Simulation summary

r2SCAN predicts that Sn_Al (next to 6 Al and 8 Ru) in Ru2Cu3Al5 (P4/mmm, no. 123) (1 in 20) (remark: doubtful) has a density of states within about 0.4 eV of the Fermi level of 0.275 states/eV per atom.
PW91 predicts that N_O (site 1 of 4) in BeCu3O4 (P3m1, no. 156) (25% N) has a density of states within about 0.4 eV of the Fermi level of 0.643 states/eV per atom.